Calculated properties

crystal	symmetry	case	functional	remark	result	measured
cubic InN	-	under biaxial strain of +1.2% in the (001) plane	DFT-r2SCAN	-	density 6.779 g/cm³; average nearest-neighbour interatomic distance 2.172 Å; shortest N–X distance (X in the first shell) 2.172 Å; longest center-to-vertex distance in the N coordination polyhedron 2.172 Å; out-of-plane strain normal to (001) -1.657 %	unstrained InN (cubic, F-43m): density = 6.97 g/cm³ (X-ray)
cesium rubidium copper antimonide Cs3Rb2CuSb2	R-3m	-	DFT-r2SCAN	without LO-TO splitting	highest Γ-point phonon frequency 231 1/cm	-